compound & space group & functional & result \\
\hline
C15H15N3O3S & P-1 & r²SCAN+rVV10 & electron mass (at 2° from b) 1.2 m_e \\
K₄Mo₅O₁₅(SeO₃)₂·2H₂O & C2 & DFT (r2SCAN) & electron mass (at 19° from the normal to the bc plane) 28 m_e; electron mass (at 19° from c) 44 m_e \\